compound	space group	system	theory	remark	result
WMo<sub>7</sub>N<sub>8</sub>	P-6m2	-	DFT (PBEsol)	-	N(E) within ~0.4 eV of E<sub>F</sub> 0.394 states/eV per atom
α-thorium disilicide	-	neutral vacancy on the thorium sublattice (VTh), supercell size: 30 atoms	DFT (r2SCAN)	-	N(E) within ~0.4 eV of E<sub>F</sub> 0.609 states/eV per atom
A15 Cr3Pt	Pm-3n	-	AM05	-	N(E) within ~0.4 eV of E<sub>F</sub> 1.333 states/eV per atom
Co<sub>3</sub>Fe<sub>3</sub>P<sub>4</sub>	Pmm2	-	DFT (LDA)	-	N(E) within ~0.4 eV of E<sub>F</sub> 0.958 states/eV per atom; spin polarization near E<sub>F</sub> -49.46 %; largest atomic spin magnetic moment 1.377 Bohr magnetons
BaSrSi<sub>4</sub>	P-3m1	bismuth incorporated on the silicon sublattice (BiSi) (site 1 of 2), sublattice concentration 1/16	RPBE	-	N(E) within ~0.4 eV of E<sub>F</sub> 0.274 states/eV per atom
Ru<sub>3</sub>IrO<sub>8</sub>	Pmmm	nitrogen incorporated on the oxygen sublattice (NO) (site 2 of 4), x_N = 6.25%	DFT (PBE)	-	N(E) within ~0.4 eV of E<sub>F</sub> 0.597 states/eV per atom
HfTiTe<sub>2</sub>Se<sub>2</sub>	-	ultrathin sheet	AM05	-	N(E) within ~0.4 eV of E<sub>F</sub> 0.313 states/eV per atom
CuSe2	Pa-3	-	DFT (PBE)	-	N(E) within ~0.4 eV of E<sub>F</sub> 0.585 states/eV per atom
C16 Zr2Ni	I4/mcm	-	DFT (PBEsol)	-	N(E) within ~0.4 eV of E<sub>F</sub> 1.184 states/eV per atom
IrSn<sub>2</sub>	Fm-3m	antimony incorporated on the tin sublattice (SbSn), x_Sb = 12.5%	DFT (LDA)	-	N(E) within ~0.4 eV of E<sub>F</sub> 0.322 states/eV per atom
Ga<sub>3</sub>V<sub>3</sub>N<sub>8</sub>	P-6	oxygen incorporated on the nitrogen sublattice (O<sub>N</sub>) (next to 3 V), sublattice concentration 1/16	DFT (PBEsol)	doubtful	N(E) within ~0.4 eV of E<sub>F</sub> 0.252 states/eV per atom
TaWS<sub>2</sub>Se<sub>2</sub>	P-6m2	-	vdW-DF-cx	doubtful	N(E) within ~0.4 eV of E<sub>F</sub> 0.373 states/eV per atom